Computed values

B2 ScZn (Pm-3m), (110) surface, 11.7 Å film by WC -> density of states within about 0.2 eV of the Fermi level 1.059 states/eV per atom
V4N3 (vanadium nitride) (I4/mmm), (100)-oriented surface, film thickness 6.1 Å by PBEsol -> density of states within about 0.2 eV of the Fermi level 0.806 states/eV per atom
Mg-La-Zn-In compound MgLaZnIn2 (I-4m2), (100)-oriented surface, film thickness 6.7 Å by r2SCAN+rVV10 -> density of states within about 0.2 eV of the Fermi level 0.618 states/eV per atom
Ti2WB2 (titanium tungsten boride) (P4/mbm), (100)-oriented surface, film thickness 9.0 Å by TM -> density of states within about 0.2 eV of the Fermi level 0.604 states/eV per atom
In-Ni-Bi compound InNiBi (F-43m), (110)-oriented surface, film thickness 11.2 Å by HSE06 -> density of states within about 0.2 eV of the Fermi level 0.279 states/eV per atom
TmFe4Si2 (thulium iron silicide) (P42/mnm), (100)-oriented surface, film thickness 3.5 Å by PBEsol -> density of states within about 0.2 eV of the Fermi level 1.903 states/eV per atom, spin polarisation near the Fermi level -66.66 %, largest spin moment on one atom 2.353 μB
W-Co compound WCo (R-3m) by PBEsol -> density of states within about 0.2 eV of the Fermi level 1.088 states/eV per atom, mean Fermi velocity 4.267 10⁵ m/s, spin polarisation near the Fermi level -10.51 %, largest spin moment on one atom 0.506 μB
Sn-Au compound SnAu (Pm-3m), (110)-oriented surface, film thickness 9.9 Å by PBEsol -> density of states within about 0.2 eV of the Fermi level 0.446 states/eV per atom
Fe-Ga compound Fe8Ga (I4/mmm), (110)-oriented surface, film thickness 6.0 Å by PBEsol -> density of states within about 0.2 eV of the Fermi level 1.255 states/eV per atom, spin polarisation near the Fermi level -37.80 %, largest spin moment on one atom 2.523 μB
Ti2Mo2N3 (I4/mmm), (100) surface, 6.3 Å film by vdW-DF3-opt1 -> density of states within about 0.2 eV of the Fermi level 0.628 states/eV per atom
CuNb2Se6 (C2/m) by vdW-DF-cx -> density of states within about 0.2 eV of the Fermi level 0.357 states/eV per atom
Sr2PtNiO6 (strontium platinum nickel oxide) (R-3), (11-20)-oriented surface, film thickness 11.1 Å by PBEsol -> density of states within about 0.2 eV of the Fermi level 0.638 states/eV per atom
Hf-Ni-Ga compound Hf2Ni2Ga, (101) slab, approximately 12 Å thick, indexed in the ordered unit cell, with Pt on the outermost Ni sites by HSEsol -> density of states within about 0.2 eV of the Fermi level 0.476 states/eV per atom
AuCu3In (Imma) by PBEsol -> density of states within about 0.2 eV of the Fermi level 0.288 states/eV per atom
V-Mo compound V10Mo (C2/m), (100)-oriented surface, film thickness 15.9 Å by r2SCAN-L -> density of states within about 0.2 eV of the Fermi level 1.389 states/eV per atom
Sc-Ir-Co-Ga compound ScIrCoGa (F-43m), (110)-oriented surface, film thickness 8.6 Å by r2SCAN (remark: doubtful: the cells may be in different spin or electronic states, so their differences needn't come from the stated change) -> density of states within about 0.2 eV of the Fermi level 0.651 states/eV per atom
HfTi4N5 (hafnium titanium nitride) (Immm), (010)-oriented surface, film thickness 4.3 Å by r2SCAN -> density of states within about 0.2 eV of the Fermi level 0.611 states/eV per atom
Sr2CuO2ClBr (I4mm), (100)-oriented surface, film thickness 9.8 Å by HSE06 -> density of states within about 0.2 eV of the Fermi level 0.175 states/eV per atom
In4AsSb3 (C2/m), (010) surface, 4.2 Å film by r2SCAN (remark: doubtful) -> density of states within about 0.2 eV of the Fermi level 0.308 states/eV per atom
La-Sc-Cu compound LaScCu4 (P6/mmm), (10-10)-oriented surface, film thickness 7.3 Å by r2SCAN+rVV10 -> density of states within about 0.2 eV of the Fermi level 0.733 states/eV per atom
UPS (P4/nmm), (100)-oriented surface, film thickness 14.8 Å by r2SCAN -> density of states within about 0.2 eV of the Fermi level 0.712 states/eV per atom, spin polarisation near the Fermi level 74.24 %, largest spin moment on one atom 2.417 μB
Hf-Ta-Au compound Hf2TaAu (P4/mmm), (110)-oriented surface, film thickness 11.8 Å by r2SCAN -> density of states within about 0.2 eV of the Fermi level 0.822 states/eV per atom
Ti-Rh-Al compound TiRh2Al (I4/mmm) by r2SCAN+rVV10 -> density of states within about 0.2 eV of the Fermi level 0.326 states/eV per atom, mean Fermi velocity 5.431 10⁵ m/s
Ti-Ru-Ni-Al compound TiRu2Ni3Al4 (P4mm), (110)-oriented surface, film thickness 4.2 Å by PBEsol -> density of states within about 0.2 eV of the Fermi level 0.686 states/eV per atom
Ba2Pd6SiAs (R-3m), (11-20) surface, 10.0 Å film by v2-sregTM -> density of states within about 0.2 eV of the Fermi level 0.303 states/eV per atom
Sc-Ti-Ag compound ScTiAg4 (P4/mmm), (101)-oriented surface, film thickness 12.8 Å by HSE12 -> density of states within about 0.2 eV of the Fermi level 0.249 states/eV per atom, spin polarisation near the Fermi level -4.92 %, largest spin moment on one atom 1.562 μB
V-Mo compound V3Mo (Cmcm), (110)-oriented surface, film thickness 14.6 Å by r2SCAN+D3(BJ)-ATM -> density of states within about 0.2 eV of the Fermi level 1.240 states/eV per atom
TiPd3Zn2 (P4/mmm), (101) surface, 11.0 Å film by HSE06 -> density of states within about 0.2 eV of the Fermi level 0.316 states/eV per atom, spin polarisation near the Fermi level 22.93 %, largest spin moment on one atom 1.036 μB
La-Ru-Sn compound LaRuSn (C2/m), (001)-oriented surface, film thickness 19.9 Å by r2SCAN -> density of states within about 0.2 eV of the Fermi level 0.432 states/eV per atom
Ti6O (titanium oxide) (Cmmm), (010)-oriented surface, film thickness 8.1 Å by r2SCAN -> density of states within about 0.2 eV of the Fermi level 1.194 states/eV per atom
Fe2Al (I4/mmm) by r2SCAN -> density of states within about 0.2 eV of the Fermi level 0.421 states/eV per atom, mean Fermi velocity 5.614 10⁵ m/s, spin polarisation near the Fermi level -23.27 %, largest spin moment on one atom 2.632 μB
TiWP2 (titanium tungsten phosphide) (P-3m1), (10-10)-oriented surface, film thickness 11.0 Å by TM -> density of states within about 0.2 eV of the Fermi level 0.755 states/eV per atom